A Ga atom (bonded to 4 O; 3.52 Å from the defect) at an O vacancy holding one H (charge -1; as H on metal; the missing O was bonded to 3 In; nearest metals In at 1.6 Å, In at 2.1 Å, Ga at 3.1 Å, In at 3.5 Å and In at 3.6 Å) in amorphous indium-gallium oxide (1:1 In:Ga) was studied in LAK on r2SCAN geometries (remark: such values missed their lab check; a learned potential made the glass; it may ionize in a larger cell; metals trap two of the electrons, and in HSE06 such forms are almost never as stable as charge +1), where its ⁷¹Ga quadrupole coupling constant (C_Q) equals 13.6 MHz.

Within HSE06 on r2SCAN geometries, a Ga atom (bonded to 4 O; 3.30 Å from the defect) at an O vacancy holding one H (charge -1; as H on metal; the missing O was bonded to 2 In and 1 Zn; nearest metals Zn at 1.8 Å, In at 2.3 Å, In at 2.3 Å, Ga at 3.2 Å and Ga at 3.7 Å) in underdense amorphous InGaZnO<sub>4</sub> of density 4.75 g/cm³ (remark: such values missed their lab check; a learned potential made the glass; metals trap two of the electrons, and in HSE06 such forms are almost never as stable as charge +1) is found to have a ⁷¹Ga quadrupole coupling constant (C_Q) of 27.5 MHz.

A Ga atom (bonded to 4 O at 1.79 to 1.93 Å) in amorphous phase of In-Ga-Zn-O with 1:3:2 cation stoichiometry (defect-free, quenched sample 2) was studied in r²SCAN (remark: such values missed their lab check; a learned potential made the glass), where its ⁷¹Ga quadrupole coupling constant (C_Q) equals -22.2 MHz and its EFG asymmetry parameter η equals 0.69.

Within r²SCAN, a Ga atom (bonded to 4 O; 3.84 Å from the defect) at an O vacancy holding one H (charge +1; as H on metal; the missing O was bonded to 4 In; nearest metals In at 2.1 Å, In at 2.2 Å, In at 2.3 Å, In at 3.0 Å and Ga at 3.3 Å) in amorphous In-Ga oxide (In:Ga = 3:1) (remark: such values missed their lab check; a learned potential made the glass; the sign means little, as η is near 1) is found to have a ⁷¹Ga quadrupole coupling constant (C_Q) of 18.2 MHz and an EFG asymmetry parameter η of 0.95.

A Ga atom (neighbours O at 1.86, 1.90, 1.94 and 2.10 Å; H at 1.67 Å; nearest metal Ga at 2.99 Å; 1.67 Å from the defect) at an O vacancy holding two H (charge +2; as one H on metal and a hydroxyl; the missing O was bonded to 1 In and 2 Ga; nearest metals Ga at 1.6 Å, Ga at 2.0 Å, In at 2.6 Å, Ga at 3.2 Å and Ga at 3.3 Å) in amorphous phase of In-Ga-Zn-O with 1:4:1 cation stoichiometry was studied in r²SCAN (remark: such values missed their lab check; a learned potential made the glass), where its ⁷¹Ga quadrupole coupling constant (C_Q) equals -16.0 MHz and its EFG asymmetry parameter η equals 0.40.

A Ga atom (bonded to 4 O; 3.02 Å from the defect) at interstitial H (charge -1; as H on metal; nearest metals Ga at 1.7 Å, Zn at 1.7 Å, Ga at 2.5 Å, Zn at 2.7 Å and Ga at 3.0 Å) in amorphous phase of In-Ga-Zn-O with 1:2:1 cation stoichiometry was studied in LAK on r2SCAN geometries (remark: such values missed their lab check; a learned potential made the glass; usually not the lowest form at this charge; includes a lasting rearrangement of the glass), where its ⁷¹Ga quadrupole coupling constant (C_Q) equals -22.5 MHz.

A Ga atom (bonded to 4 O; 3.92 Å from the defect) at an O vacancy holding one H (charge +1; as H on metal; the missing O was bonded to 3 Ga; nearest metals Ga at 1.8 Å, Ga at 2.2 Å, Ga at 2.4 Å, Ga at 3.3 Å and Ga at 3.5 Å) in amorphous Ga-Zn oxide (Ga:Zn = 5:1) was studied in r²SCAN (remark: such values missed their lab check; a learned potential made the glass), where its ⁷¹Ga quadrupole coupling constant (C_Q) equals -15.6 MHz and its EFG asymmetry parameter η equals 0.22.

Within r²SCAN, a Ga atom (bonded to 5 O; to 4 O without the defect; 3.86 Å from the defect) at interstitial H (charge -1; as a hydroxyl; nearest metals Ga at 2.4 Å, In at 2.6 Å, Zn at 2.7 Å, In at 2.7 Å and In at 2.9 Å) in amorphous phase of In-Ga-Zn-O with 3:1:2 cation stoichiometry (remark: such values missed their lab check; a learned potential made the glass; metals trap two of the electrons, and in HSE06 such forms are almost never as stable as charge +1; includes a lasting rearrangement of the glass) is found to have a ⁷¹Ga quadrupole coupling constant (C_Q) of 10.3 MHz and an EFG asymmetry parameter η of 0.64.

A Ga atom (bonded to 4 O; 3.72 Å from the defect) at an O vacancy holding one H (charge +1; as H on metal; the missing O was bonded to 2 In, 1 Ga and 1 Zn; nearest metals In at 2.1 Å, In at 2.3 Å, Ga at 2.3 Å, Zn at 3.0 Å and Zn at 3.4 Å) in amorphous phase of In-Ga-Zn-O with 2:1:3 cation stoichiometry was studied in LAK on r2SCAN geometries (remark: such values missed their lab check; a learned potential made the glass), where its ⁷¹Ga quadrupole coupling constant (C_Q) equals -19.5 MHz.

A Ga atom (bonded to 4 O at 1.84 to 1.86 Å) in amorphous phase of In-Ga-Zn-O with 2:1:1 cation stoichiometry (defect-free, quenched sample 3) was studied in HSE06 on r2SCAN geometries (remark: such values missed their lab check; a learned potential made the glass), where its ⁷¹Ga quadrupole coupling constant (C_Q) equals -10.6 MHz.

A Ga atom (bonded to 4 O; 3.64 Å from the defect) at an O vacancy holding two H (charge 0; as two H on metals; the missing O was bonded to 4 Zn; nearest metals Zn at 1.9 Å, Zn at 2.0 Å, Zn at 2.1 Å, Zn at 2.1 Å and Zn at 3.7 Å) in amorphous phase of In-Ga-Zn-O with 1:1:4 cation stoichiometry was studied in LAK on r2SCAN geometries (remark: such values missed their lab check; a learned potential made the glass; includes a lasting rearrangement of the glass), where its ⁷¹Ga quadrupole coupling constant (C_Q) equals 22.0 MHz.

A Ga atom (bonded to 5 O at 1.83 to 2.08 Å) in amorphous In-Ga-Zn oxide (In:Ga:Zn = 4:2:3) (defect-free, quenched sample 6) was studied in r2SCAN with semicore states (remark: such values missed their lab check; a learned potential made the glass), where its ⁷¹Ga quadrupole coupling constant (C_Q) equals -14.7 MHz.

A Ga atom (bonded to 5 O; 3.82 Å from the defect) at an O vacancy (charge +2; the missing O was bonded to 3 Ga; nearest metals Ga at 2.4 Å, Ga at 2.5 Å, Ga at 2.6 Å, Ga at 3.5 Å and Ga at 3.5 Å) in Ga<sub>2</sub>O<sub>3</sub> in the amorphous phase was studied in LAK on r2SCAN geometries (remark: such values missed their lab check; a learned potential made the glass; includes a lasting rearrangement of the glass), where its ⁷¹Ga quadrupole coupling constant (C_Q) equals -15.0 MHz.

Within r²SCAN, a Ga atom (bonded to 4 O; 3.24 Å from the defect) at an O vacancy (charge +2; the missing O was bonded to 1 Ga and 3 Zn; nearest metals Zn at 2.0 Å, Zn at 2.3 Å, Zn at 2.5 Å, Ga at 3.2 Å and Ga at 3.2 Å) in amorphous gallium-zinc oxide (1:1 Ga:Zn) (remark: such values missed their lab check; a learned potential made the glass; includes a lasting rearrangement of the glass) is found to have a ⁷¹Ga quadrupole coupling constant (C_Q) of 17.9 MHz and an EFG asymmetry parameter η of 0.51.

A Ga atom (bonded to 4 O; 3.01 Å from the defect) at interstitial H (charge -1; as H on metal; nearest metals In at 1.9 Å, In at 2.0 Å, Ga at 2.8 Å, Ga at 3.0 Å and In at 3.3 Å) in amorphous phase of In-Ga-Zn-O with 2:2:1 cation stoichiometry was studied in r²SCAN (remark: such values missed their lab check; a learned potential made the glass; usually not the lowest form at this charge), where its ⁷¹Ga quadrupole coupling constant (C_Q) equals 14.0 MHz and its EFG asymmetry parameter η equals 0.85.

A Ga atom (bonded to 5 O; 3.36 Å from the defect) at interstitial H (charge +1; as a hydroxyl; nearest metals Ga at 2.4 Å, Zn at 2.5 Å, Zn at 2.5 Å, Ga at 2.7 Å and Ga at 2.8 Å) in amorphous gallium-zinc oxide (2:1 Ga:Zn) was studied in r²SCAN (remark: such values missed their lab check; a learned potential made the glass), where its ⁷¹Ga quadrupole coupling constant (C_Q) equals -7.2 MHz and its EFG asymmetry parameter η equals 0.41.

A Ga atom (bonded to 5 O; 4.00 Å from the defect) at an O vacancy holding two H (charge +2; as one H on metal and a hydroxyl; the missing O was bonded to 1 In and 3 Zn; nearest metals Zn at 1.8 Å, In at 2.0 Å, Zn at 2.4 Å, Zn at 2.4 Å and In at 3.6 Å) in amorphous phase of In-Ga-Zn-O with 5:1:6 cation stoichiometry was studied in HSE06 on r2SCAN geometries (remark: such values missed their lab check; a learned potential made the glass; includes a lasting rearrangement of the glass), where its ⁷¹Ga quadrupole coupling constant (C_Q) equals -17.8 MHz.

Within HSE06 on r2SCAN geometries, a Ga atom (bonded to 4 O at 1.83 to 1.87 Å) in amorphous phase of In-Ga-Zn-O with 3:1:1 cation stoichiometry (defect-free, quenched sample 4) (remark: such values missed their lab check; a learned potential made the glass) is found to have a ⁷¹Ga quadrupole coupling constant (C_Q) of -15.5 MHz.

A Ga atom (bonded to 5 O; to 6 O without the defect; 3.05 Å from the defect) at interstitial H (charge -1; as a hydroxyl; nearest metals In at 2.6 Å, In at 2.7 Å, Ga at 2.9 Å, Ga at 3.0 Å and Ga at 3.2 Å) in amorphous indium-gallium oxide (1:2 In:Ga) was studied in HSE06 on r2SCAN geometries (remark: such values missed their lab check; a learned potential made the glass; metals trap two of the electrons, and in HSE06 such forms are almost never as stable as charge +1; includes a lasting rearrangement of the glass), where its ⁷¹Ga quadrupole coupling constant (C_Q) equals 31.8 MHz.